Computed values

compound & symmetry & functional & result \\
\hline
calcite CaCO3 & R-3c & r2SCAN & mean Bader basin volume (Ca) 12.0 Å³; mean Bader basin volume (C) 3.2 Å³; mean Bader basin volume (O) 15.4 Å³ \\
V₂ReRu & #123 & r2SCAN & quadrupole coupling size (Re) 261 MHz; highest NQR line (Re) 78.3 MHz; field gradient Vzz (Ru) -1.74 ×10²¹ V/m²; field gradient's asymmetry (Ru) 0.00; quadrupole coupling size (Ru) 19.4 MHz; highest NQR line (Ru) 5.82 MHz \\
C₂₄H₂₄FeN₆O₂S₂ & #2 & HSE06 & calculated least direct gap 2.22 eV \\
magnesium chloroaluminate & #15 & HSE06 & calculated band gap 6.62 eV \\
CeIrAl & #62 & r2SCAN & net moment 0.00 μB/atom \\
YMg₅Pd₆ & #10 & r2SCAN & states at the Fermi level 0.41 per eV per atom \\
SrMg30NiO32 & P4/mmm & r2SCAN+U & net moment 0.00 μB/atom \\
MnAlTeO₆ & #15 & r2SCAN+U & bulk modulus 165 GPa \\
Ho₃YN₄ & #221 & r2SCAN & nearest neighbours (Ho–N) 2.43 Å; nearest neighbours (Y–N) 2.43 Å \\
Tm₅Pt₃ & #193 & r2SCAN & mean Bader charge (Tm) 1.37 e; mean Bader charge (Pt) -2.27 e \\
CePuBr₅ & #11 & HSE06 & calculated least direct gap 0.61 eV \\
KLuBeSe3 & Cmcm & r2SCAN+rVV10 & mean Bader basin volume (K) 21.2 Å³; mean Bader basin volume (Lu) 14.0 Å³; mean Bader basin volume (Be) 2.6 Å³; mean Bader basin volume (Se) 37.1 Å³ \\